HSEsol gives the (11-20) facet of MgBe<sub>2</sub>P<sub>2</sub> (P-3m1, no. 164) (7.3 Å film) (remark: doubtful: it includes the strain energy of another functional's geometry) a surface energy per unit area of 1.01 J/m2. vdW-DF-cx predicts that the (010) surface of RhPd5 (Cmmm) (17.4 Å film) (remark: doubtful: it includes the strain energy of another functional's geometry) has a surface energy per unit area of 2.04 J/m2.